DFT results

Calculations on the band of the umbrella of SiH3 bonded to Ge (mixed with the umbrella of SiH3 bonded to Si; one mode per cell) at the reacting site after the step Si2H6(g) → SiH3* + SiH3* (at neighbouring atoms of two dimers in one row (bare Si and bare Ge)) on otherwise H-covered Si(001)-2×1 (2.4 nm² cell) with PBEsol (remark: not checked against measurements; the product may have lower forms) yield an IR intensity per cell with the field normal to the surface of 6.5 km/mol. With r2SCAN+rVV10, we obtain for a gain peak (mostly the O-H stretch of hydrogen-bonded OH bonded to two Hf; the 2nd highest in wavenumber of 3 such) in the infrared difference spectrum (after less before, reacting groups only, field normal to the surface, 20 cm-1 line width) of the step (O)2HfCl2* + H2O → (O)2HfCl(OH)* + HCl (earlier: HfCl4 binds at O-H and loses Cl as HCl, then the grafted group loses Cl as HCl to another O-H) on HfO₂(1̄11) (monoclinic, hydroxylated, terminal OH 2.3/nm², bridging OH 2.3/nm²) (1.3 nm² surface cell) (remark: not checked against measurements; the product may have lower forms) an IR intensity gained per cell (single-line equivalent at equal height) of 28 km/mol. Calculations on the reaction HCl(g) → HCl(surface, split or whole) on rearranged OH-terminated amorphous SiO₂ after adsorption of 0.7 HCl/nm² (1.45 nm² supercell) with (RPA+rSE)@PBEsol//r2SCAN+rVV10 (remark: not checked against measurements; one patch of a glass that a learned potential made) yield a mean energy of reaction for building up this coverage from zero of -0.44 eV. Calculations on an O atom (bonded to 1 In, 1 Ga and 1 Zn; 3.37 Å from the defect) at interstitial H (charge -1; as H on metal; nearest metals In at 1.8 Å, Ga at 2.7 Å, Zn at 2.8 Å, Ga at 3.1 Å and In at 3.3 Å) in reduced-density amorphous InGaZnO₄ (ρ = 4.75 g cm⁻³) with LAK on r2SCAN geometries (remark: such values missed their lab check; a learned potential made the glass; usually not the lowest form at this charge) yield a NQCC C_Q for ¹⁷O of 4.47 MHz. With r2SCAN ΔSCF on r2SCAN+rVV10 geometries, we obtain for a Cl atom (bonded to Ta; Cl-Ta 2.26 Å; one of 2 alike) of intact adsorbed TaCl5 on amorphous Al2O3 with 7.2 F per nm² (coverage 0.90 per nm²) (remark: not checked against measurements; one small patch, and a learned potential made the glass; the surface is metastable, as it has a lower form; a bond of the surface opens) a ΔE_b(Cl 2p3/2) relative to the Ta-bound Cl site in an isolated TaCl₅ molecule (2.27 Å from its non-H neighbor) of -0.63 eV, an initial-state part of the Cl 2p3/2 shift (relative to Cl bonded to Ta in gaseous TaCl5, 2.27 Å from its heavy neighbour) of 0.12 eV and a final-state (screening) part of the Cl 2p3/2 shift (relative to Cl bonded to Ta in gaseous TaCl5, 2.27 Å from its heavy neighbour) of -0.75 eV. With RPBE ΔSCF on r2SCAN+rVV10 geometries, we obtain for an O atom (bonded to H and C, and to Ru of the surface) of intact adsorbed CF3COOH on bare RuAl (110) substrate (surface coverage 1.00 nm⁻²) (remark: not checked against measurements) an O 1s CLS with the bare substrate's work function added, vs. gaseous CF₃COOH (O site bonded to H and C) of -3.23 eV. Calculations on the reaction Ru(MeCp)2* → Ru(MeCp)* + (MeCp)* on Ru(0001) with r2SCAN+rVV10//rev-vdW-DF2 (remark: this method puts whole depositions too far uphill) yield a ΔE of reaction with adsorbates at infinite separation of -2.38 eV. Calculations on an I atom (bonded to 3 Mo of the surface; one of 2 alike) of reacted SiH2I2 (split into Si (on Mo), 2 × H (on Mo) and 2 × I (on Mo)) on bare Mo(110) slab (surface coverage 0.89 nm⁻²) with r2SCAN on r2SCAN+rVV10 geometries (remark: other products may be lower) yield a ground-state partial charge on I from Bader analysis of -0.44 e, a Bader charge of I with the core hole (hole charge included) of -0.07 e and an adsorbate Bader electron gain in the core-hole state (overstates charge transfer) of 0.68. With CCSD(T)//ωB97X-D3(BJ), we obtain for the process e⁻ + RhH(PF₃) → RhH + PF₃⁻ (dissociative attachment, gas phase) (remark: not checked against measurements) a 0 K thermochemical limit for the reaction of 2.69 eV. With LAK + Landauer transport, we obtain for the bcc Ta(110) / bcc W(110) junction (bottom-up layer order, up to 2.1% applied strain, close-packed rows parallel) (remark: the same calculation in r2SCAN missed its lab check; an idealized interface) a resistance–area product (RA) of 1.39 fΩ m², a ⟨R⟩ for electrons impinging from the bottom Ta lead of 74.6 %, an average reflection probability R for electrons incident from the upper W side of 41.4 % and an areal Landauer conductance of 0.4172 ×10¹⁵ S/m². With HSE06-D3(BJ)//r2SCAN+rVV10, we obtain for the etch step *GaCl + *N + HF(g) + HF(g) → *GaCl-F + *N-H + HF(g) (HF splitting its H-F bond over GaCl and N, with a second HF as the proton's relay) on GaN(0001), with three Cl for every four top Ga atoms (1.05 nm² cell, N site starting with 1.93, 1.94, 1.95 and 1.98 Å bonds to Ga) (remark: not checked against measurements; other bonds change too; the polar slab has an unscreened field; the product isn't quite the equation's) a reaction energy from the separated reactants to the separated products of 0.76 eV and a final-state energy before desorption, relative to the separated reactants of 0.74 eV. With rev-vdW-DF2, we obtain for the reaction RhH(CO)2* + H* → Rh(CO)2* + H2* on Al/Rh-terminated RhAl(110) a transition-state Rh–H bond length for the bond being broken of 2.83 Å, a forming H–H bond length in the transition state of 0.77 Å, a ν‡ (magnitude of the imaginary frequency, fixed slab) of 460 cm⁻¹, a net Bader charge of the adsorbate at the transition state of -0.43 e and a ZPE correction to the forward barrier of -0.01 eV. With HISS, we obtain for near-interfacial V_O in model 2 of an amorphous SiO₂/InGaZnO₄ bilayer, both layers amorphous (0.5 Å into the a-InGaZnO₄ from interface 2) (remark: one site in one model; shallow levels aren't counted; the defect moves or rebonds away from this site; a lower structure may be missing) a charge state stable throughout the band gap of amorphous InGaZnO₄ of 2 e. Calculations on gaseous ZrClI⁺ (doublet, cation of: chloroiodozirconium) with ωB97X-D3(BJ) yield a Zr–Cl interatomic distance of 2.250 Å, a Zr–I interatomic distance of 2.569 Å and a Cl-Zr-I bond angle of 111 deg. With harmonic transition-state theory on r2SCAN+rVV10//rev-vdW-DF2, we obtain for the elementary step AlH(CH₃)₂* + * → AlH(CH₃)* + CH₃* on Al-terminated Al₃Ti(110) (remark: the same calculation in rev-vdW-DF2 missed its lab check on barriers; no saddle was found on the path) a log10 k_f(200 °C) in s⁻¹ of 12.8, a log10 k_f(300 °C) in s⁻¹ of 12.9, a log10 k_f(400 °C) in s⁻¹ of 13.0, a log10 of the backward rate constant in site⁻¹ s⁻¹ at 300 °C and unit coverages of 12.7 and a log10 of the fraction of gas-phase collisions with the surface that lead to reaction at 300 °C of 0.0. With ωB97X-D3(BJ), we obtain for the pre-reaction complex for the gas-phase abstraction reaction WCl₅ + CH₃ → WCl₄ + CH₃Cl (triplet spin state) a W–Cl distance (bond broken in the reaction) of 2.29 Å, a W–Cl Mayer BO (bond cleaved in the reaction) of 1.13, a C–Cl distance (bond formed in the reaction) of 3.13 Å and a Mayer bond index of the C-Cl bond that the reaction creates of 0.00.